HfO2 (amorphous, 6.7 surface OH per nm²), surface Hf atom (bonded to 6 O, and to O of the adsorbate; 3.1 Å below the adsorbate-free surface's top heavy atom) beside the adsorbed product of the step O-HfCl3* + H2O → O-HfCl2(OH)* + HCl (earlier: HfCl4 binds at O-H and loses Cl as HCl), adsorbate coverage of 0.84 per nm²; HSE06 ΔSCF on r2SCAN+rVV10 geometries (remark: its lab check passed, but had no case like this; one small patch, and a learned potential made the glass; its calibration, in a metal, may not carry over; the product may have lower forms; less sure for a transition metal in a compound); Hf 4f7/2 core-level binding energy (CLBE, from the surface's pre-adsorption vacuum level, aligned to one measured peak): 21.14 eV